Simulation summary

- Hf3ZrGa2 in Fmm2, (111) surface, ending in Hf over Ga, Hf and Hf: DFT (r2SCAN) workfunction 3.72 eV
- Magnéli phase V9O17(1-11) slab, O-terminated, with 2 O and V beneath: DFT (r2SCAN) workfunction 5.08 eV
- Ti6Ir7Al16 in Fm-3m, (100) surface, ending in half a plane of Al over 4 Al and Ti: DFT (r2SCAN) workfunction 3.97 eV
- HfAu4In(100) slab in C2/m, terminated by 2 Au, with HfIn beneath: DFT (r2SCAN) workfunction 4.76 eV
- MnCoGa2(100) slab in P4/mmm, terminated by Mn (out of MnCo), with 2 Ga beneath: DFT (r2SCAN) workfunction 4.09 eV
- Fe2AlB2 MAB phase(001) slab, terminated by half a layer of AlB2, with 2 Fe beneath: DFT (r2SCAN) workfunction 4.73 eV
- MnCo5Al4(001) slab in P4/mmm, Mn-terminated, with Co beneath: DFT (r2SCAN) workfunction 3.46 eV
- Zr5TaN6(001) slab in C2/m, terminated by half a layer of Zr, with 3 N beneath: DFT (r2SCAN) workfunction 3.62 eV
- Zr3AsN(001) slab in Cmcm, ZrAs-terminated, with Zr beneath: DFT (r2SCAN) workfunction 3.41 eV
- Mg3Pd4Ga(114) slab in I4/mmm, Mg3Pd4Ga-terminated, with Mg3Pd4Ga beneath: DFT (r2SCAN) workfunction 4.27 eV
- hexagonal BaVSe3(10-11) slab in P63/mmc, terminated by half a layer of Se, with V beneath: DFT (r2SCAN) workfunction 5.62 eV
- Tm-123 (Ba2TmCu3O7), (001) facet, Ba-terminated, with O beneath: DFT (r2SCAN) workfunction 1.86 eV
- LaCu3Ru4O12 in Im-3, (110) surface, ending in 2 O over O: DFT (r2SCAN) workfunction 4.54 eV
- Mo5Al22(110) slab in Fdd2, terminated by half a layer of Al, with 3 Al (out of MoAl3), MoAl (out of MoAl3), Al, 3 Al (out of 5 Al), Al (out of MoAl) and MoAl beneath: DFT (r2SCAN) workfunction 4.39 eV
- GaSi23(100) slab in Pm-3n, terminated by 2 Si, with 4 Si beneath: DFT (r2SCAN) workfunction 4.98 eV
- Ca3Zn(100) slab in Cmcm, Ca3Zn-terminated, with Ca3Zn beneath: DFT (r2SCAN) workfunction 2.79 eV
- AgCu2AsS4 in I-42m, (110) surface, ending in AgAsS2 over S: DFT (r2SCAN) workfunction 5.66 eV
- Zr4CuP in P4/mcc, (001) surface, ending in CuP over 4 Zr: DFT (r2SCAN) workfunction 4.32 eV
- Ca2Pd2Ge in Fdd2, (100) surface, ending in CaPd over CaPd: DFT (r2SCAN) workfunction 3.12 eV
- La4IrO7(30-2) slab in C2/m, terminated by LaO3 (out of La2IrO7), with La, La2IrO5 (out of La2IrO7) and La beneath: DFT (r2SCAN) workfunction 2.71 eV
- Ti3CN2 in Immm, (010) surface, ending in Ti3CN2 over Ti3CN2: DFT (r2SCAN) workfunction 3.11 eV
- La4V5Si4O22 in C2/m, (001) surface, ending in half a plane of O over 2 O and 2 La: DFT (r2SCAN) workfunction 5.78 eV
- TiFeSi(011) slab in Amm2, Ti-terminated, with Si beneath: DFT (r2SCAN) workfunction 4.00 eV
- Y6PtSe2S3(001) slab in C2/m, Y-terminated, with Se beneath: DFT (r2SCAN) workfunction 3.42 eV
- BaSrZn3 in Cmcm, (170) surface, ending in Zn over BaZn: r2SCAN+rVV10 workfunction 2.92 eV
- Magnéli phase V5O9 in P-1, (10-2) surface, ending in half a plane of O over 2 O and O: DFT (r2SCAN) workfunction 4.97 eV
- HfTiP(0001) slab in P-62m, Ti3P2-terminated, with Hf3P beneath: DFT (r2SCAN) workfunction 3.73 eV
- SrTiPt2Al(101) slab in I-4m2, Sr-terminated, with Al beneath: DFT (r2SCAN) workfunction 2.17 eV
- Ta2CSe2(0001) slab in P-3m1, Se-terminated, with Ta beneath: r2SCAN+rVV10 workfunction 5.06 eV
- AuRuTe4(001) slab in P2/m, Te-terminated, with Ru beneath: r2SCAN+rVV10 workfunction 4.66 eV
- La6Ti3O5Se9(001) slab in C2/m, Se-terminated, with Se, LaTiSe (out of La2TiSe) and Se beneath: DFT (r2SCAN) workfunction 4.02 eV
- Zr4BN2(130) slab in Cmcm, ZrB-terminated, with 2 Zr beneath: DFT (r2SCAN) workfunction 3.43 eV